Calculated properties

Compound	Symmetry	System	Method	Seebeck coefficient with 10¹⁹ holes per cm³ at 900 K from the bands alone [μV/K]	Conductivity mass with 10¹⁹ holes per cm³ at 900 K [mₑ]	Complexity factor with 10¹⁹ holes per cm³ at 900 K	Peak power factor with holes at 900 K for 10 fs [μW/(cm K²)]	Peak power factor with holes at 900 K for 10 fs along the best axis [μW/(cm K²)]	Ratio of the best axis's peak power factor with holes at 900 K to the worst axis's at that doping
NaZn2AlTe4	I-42m, No. 121	temperature: 900, bands: hse06, doping: 19	Boltzmann transport at a constant relaxation time (r²SCAN's bands fitted to HSE06's, with spin-orbit coupling)	466	1.00	1.4	27.9	28.6	1.0
Mg5Bi2Sb8	I4122	temperature: 900, bands: hse06, doping: 19	Boltzmann transport at a constant relaxation time (r²SCAN's bands fitted to HSE06's, with spin-orbit coupling)	480	0.87	2.1	33.4	40.4	2.1